{"formula": "Zn3Pd4La2", "sg": "Cmce, no. 64", "xc": "DFT-r2SCAN", "plasma frequency [eV]": 2.70, "v_F,rms [×10⁵ m/s]": 3.73, "ρλ [×10⁻¹⁶ Ω m²]": 27.2, "smallest principal plasma frequency [eV]": 2.35, "ω_p,max [eV]": 2.90, "ρλ along the most favorable axis [×10⁻¹⁶ Ω m²]": 24.0}
{"formula": "HgGaSeCl", "sg": "P3m1", "xc": "r²SCAN+rVV10 shifted to the HSE06 gap", "n_o(589 nm)": 2.77, "refractive index along the c axis at 589 nm": 2.59}
{"formula": "Al3Ga4MgSr2", "sg": "P-4m2, no. 115", "xc": "DFT-r2SCAN", "unscreened Drude plasma energy [eV]": 4.23, "smallest eigenvalue of the unscreened plasma frequency tensor [eV]": 2.07, "lowest bulk plasmon energy [eV]": 12.72, "solar absorptance α_s (opaque) [%]": 41, "visible transmittance T_vis at a film thickness of 10 nm [%]": 15, "hyperbolic bandwidth [eV]": 0.04}
{"formula": "Fr3CoF6", "sg": "P-1", "xc": "r²SCAN+U", "m_h at 3° to [100] [m0]": 9.7, "effective mass of holes in a direction inclined at 26° to [1−1−1] [m0]": 30}
{"formula": "Ba4AlAs4", "sg": "P42/nmc", "xc": "r²SCAN+rVV10", "V_zz at the Ba nucleus [×10²¹ V/m²]": -4.60, "η_Q(Ba)": 0.97, "unsigned quadrupole coupling constant (QCC) of Ba [MHz]": 26.2, "highest zero-field quadrupole resonance frequency of the Ba nuclei [MHz]": 15.0, "V_zz at the Al nucleus [×10²¹ V/m²]": 0.33, "η_Q(Al)": 0.00}
{"formula": "MoUSr2O6", "sg": "P21/c, no. 14", "xc": "r²SCAN+U", "conduction-band effective mass [m0]": 2.80}
{"formula": "TaCaBO5", "sg": "C2/c, no. 15", "xc": "DFT-r2SCAN", "effective mass of holes in a direction inclined at 6° to [101] [m0]": 2.4, "effective mass of holes in a direction inclined at 13° to [10−1] [m0]": 4.0, "b-axis hole mass m_h,b [m0]": 4.3}
{"formula": "ZnNi2CoN", "sg": "P4/mmm, no. 123", "xc": "DFT-r2SCAN", "ε″ (interband, 3 eV)": 10, "ε″ (interband, 5 eV)": 13}